DFT (PBEsol) gives a (10-11) slab of AlB2-type scandium diboride (film 8.5 angstroms in thickness) an E_vac − EF of 3.9 eV. Experimentally, ScB2 (P6/mmm) has a work function of 2.8 eV (Richardson value, stabilized emission, thermionic emission). r2SCAN meta-GGA predicts that neutral sulfur on the bromine site (SBr) in a sheet of ZrSHBr (48-atom host supercell) (remark: doubtful) has an E_vac − EF of 7.0 eV. r2SCAN meta-GGA predicts that a (100) slab of GaAl4N2P3 (space group I-4m2) (film 5.4 angstroms in thickness) has an E_vac − EF of 4.6 eV. DFT (PBEsol) gives a (11-20) slab of Mn2FeCo (space group R3m) (film 7.3 angstroms in thickness) (remark: doubtful) an E_vac − EF of 4.1 eV. DFT (PBEsol) predicts that the (100) surface of SrFeCoSi2 (space group I-4m2) (9.9 Å film) has an E_vac − EF of 3.8 eV. optPBE-vdW gives the (11-20) surface of CoAuSn6 (space group R-3) (12.6 Å film) an E_vac − EF of 4.3 eV. HISS gives a (110) slab of MgRuNiGa (space group F-43m) (film 4.2 angstroms in thickness) an E_vac − EF of 3.8 eV. HSE06 hybrid DFT gives the (001) surface of Ti5NbRu6 (space group Immm) (19.5 Å film) an E_vac − EF of 4.6 eV. rev-vdW-DF2 predicts that a (110)-oriented film of Mg2AuAg (~9 Å thick, outermost Ag replaced by Pd) (remark: doubtful: the k-mesh, or the interpolation on it, may be too coarse) has an E_vac − EF of 4.3 eV. WC gives a (001) slab of bcc tantalum (film 11.5 angstroms in thickness) an E_vac − EF of 3.9 eV. In the lab, it shows a work function of 4.15 eV (single crystal, (001) face). r2SCAN meta-GGA predicts that the (001) surface of Co2PdNi6 (space group C2/m) (14.2 Å film) has an E_vac − EF of 4.4 eV. HSE06 hybrid DFT gives a (110) slab of Y3Ru2Au (space group P4/mmm) (film 7.2 angstroms in thickness) an E_vac − EF of 3.6 eV.